Task: estimate the r2SCAN meta-GGA result for an ordered alloy with Al on 1 of 16 Mo sites in Mo (space group Im-3m, cubic) (Mo15Al (Pm-3m), neutral cell).
Answer: lattice constant a_avg expressed for the parent unit cell 3.146 Å

Q: What does r2SCAN meta-GGA give for an ordered alloy with Sn on 1 of 8 Al sites in aluminum nitride AlN (space group P6_3mc, hexagonal) (wurtzite structure, neutral Al7SnN8 supercell, space group Cm)?
A: The lattice constant a_avg expressed for the parent unit cell is 3.164 Å, the mean lattice constant b of the host's cell is 3.148 Å, the c_avg (host-cell basis) is 5.146 Å, the mean interaxial angle β of the host cell is 89.30 degrees, the mean cell angle γ of the host's cell is 119.82 degrees and the Sn magnetic moment is 0.15 μ_B.